First-principles data

hexagonal boron nitride, (C_{B} + V_{B}) complex, at the measured lattice, charge -1, spin 1/2, about Cs symmetry, nucleus: N with 2 B at 1.39 Å, with the most spin by HSE06 → isotropic hyperfine parameter A_iso of ¹⁴N 106 MHz, nitrogen-14 anisotropic hyperfine parameter (A∥ − a)/2 22.7 MHz, ¹⁴N NQCC -0.81 MHz, EFG asymmetry parameter η 0.49, spin-up minus spin-down electron count in the atom's Voronoi cell 0.458 electrons, s-orbital spin population in the atom's PAW sphere 0.041 electrons
wurtzite AlN (space group P63mc), S on N's site next to a vacancy of Al, charge -1, spin 1/2, about C1 symmetry, nucleus: N with 3 Al at 1.87 to 1.89 Å, with the most spin by HSE06 → isotropic hyperfine parameter A_iso of ¹⁴N 30.4 MHz, nitrogen-14 anisotropic hyperfine parameter (A∥ − a)/2 37.6 MHz, ¹⁴N NQCC 5.40 MHz, EFG asymmetry parameter η 0.04, spin-up minus spin-down electron count in the atom's Voronoi cell 0.823 electrons, s-orbital spin population in the atom's PAW sphere 0.021 electrons